[HISS] near-interface oxygen vacancy in a-Y2O3/a-SiO2, at a depth of 1.3 Å in amorphous SiO2 from interface 1, with 2 Si and 1 Y nearest neighbors (remark: one site in one model; includes a wider rearrangement of the stack; not converged with the cell's size; the same calculation in HSE06 missed its lab check): thermodynamic transition level ε(+2/0) relative to the valence band maximum of amorphous Y2O3 = 2.83 eV